AlW2B2 (Cmmm)
functional: r²SCAN
bulk modulus: 274 GPa

calcite-type vanadium(III) borate
functional: r2SCAN+U
theoretical band gap once filled with Li: 3.06 eV

(001) SnZrSrBaO6 surface (P4/nmm)
functional: r2SCAN+rVV10
surface energy: 1.33 J/m²

Y2Rh2Al (Immm)
functional: r²SCAN
bulk modulus: 112 GPa